DFT results

Crystal & Functional & d(N_ads–Si_surf), shortest [angstrom] & d(Si_ads–Mo_surf), shortest [angstrom] & Shortest bond from adsorbate Si to surface Si [angstrom] & d(Cl_ads–Mo_surf), shortest [angstrom] & Longest carbon-nitrogen bond length in the adsorbate [angstrom] & N-Si bond length of the adsorbed species [angstrom] \\
\hline
adsorbed SiCl2N(CH3)2 on Si-terminated Mo3Si(110) & rev-vdW-DF2 & 1.98 & 2.48 & 2.64 & 2.72 & 1.49 & 1.91 \\